Simulation summary

1. RuAl(110)/α-quartz SiO2(0001) CSL heterointerface (O-terminated SiO2) with interstitial B, most stable interstitial site, 1.26 nm² per solute atom, 10:6 coincidence of surface unit cells, 0° in-plane rotation, strain in SiO2 of 1.1% and -1%: r²SCAN (remark: not checked against measurements; an idealized interface, with no sites tried inside the SiO2; the partner has distorted; may not be fully relaxed; the host has moments that may be an artifact; the interface was relaxed in a higher electronic state; an atom of the other material was displaced) E_segr vs interstitial solute in bulk RuAl (<0 = bound) -2.14 eV